Simulation summary

Crystal & System & Method & Remark & Force felt by the impacting particle [eV/Å] & Distance between the projectile and the nearest Si atom [Å] & Projectile kinetic energy [eV] \\
\hline
amorphous SiO2 with 1.4 free OH per nm² & one impact of a neutral 50 eV Ar atom, incident along the normal, aimed at a point 0.1 Å from the highest Si atom, on a line that passes 1.28 Å from O at the top and 1.96 Å from H 0.1 Å above the top, slab at 0 K, at the moment of the greatest force on the projectile & r2SCAN molecular dynamics & one trajectory, not a mean; a learned potential made the glass & 76.0 & 1.39 & 12.27 \\